At the HSE06 hybrid DFT level, Mg2NCl (space group I-42d, no. 122) shows a calculated bandgap energy of 3.16 eV.